Formula  Space group  System  Functional  Remark  Result
tetragonal CeC2  I4/mmm  -  r2SCAN+D4  doubtful: the average over energy may be far from the value at the Fermi level itself, and can even change the other way  density of states within about 0.2 eV of the Fermi level 1.352 states/eV per atom
CaMgYZn  -  (110) film, about 10 Å thick, with Li for the outermost Ca  vdW-DF3-opt1  -  density of states within about 0.2 eV of the Fermi level 0.826 states/eV per atom
NbSn2S6  R-3, No. 148  sheet, 1-layer  r2SCAN+D3(BJ)  -  density of states within about 0.2 eV of the Fermi level 0.248 states/eV per atom
BaInP  Pnma, No. 62  (100) surface plane, 7.6 Å thick film  optB88-vdW  doubtful  density of states within about 0.2 eV of the Fermi level 0.332 states/eV per atom
V4Pt5Au  P4/mmm, No. 123  (110) surface plane, 7.6 Å thick film  HSE  -  density of states within about 0.2 eV of the Fermi level 0.785 states/eV per atom
Ti3Fe2Pd  -  (110) film, thickness t ≈ 8 Å (ordered-cell indices), Ru substitution at the outermost Fe sites  MGGAC  -  density of states within about 0.2 eV of the Fermi level 0.763 states/eV per atom
Ca5Pd4Ag  P4/mmm  (101) surface, 6.9 Å film  r²SCAN  doubtful  density of states within about 0.2 eV of the Fermi level 0.402 states/eV per atom
Y3CuZn2  P4/mmm, No. 123  (101) surface plane, 13.2 Å thick film  HISS  -  density of states within about 0.2 eV of the Fermi level 0.593 states/eV per atom
Ti2W  I4/mmm, No. 139  (110) surface plane, 6.8 Å thick film  r²SCAN  -  density of states within about 0.2 eV of the Fermi level 1.653 states/eV per atom
Hf2MnIn  P4/mmm, No. 123  -  LDA  -  density of states within about 0.2 eV of the Fermi level 0.400 states/eV per atom; mean Fermi velocity 2.773 10⁵ m/s
Ni5Ge  Cmme, No. 67  (110) surface plane, 8.1 Å thick film  AM05  -  density of states within about 0.2 eV of the Fermi level 1.560 states/eV per atom; spin polarisation near the Fermi level -34.14 %; largest spin moment on one atom 0.294 μB
Ir3Cu2  R-3m, No. 166  (0001) surface plane, 10.7 Å thick film  HSE  -  density of states within about 0.2 eV of the Fermi level 1.138 states/eV per atom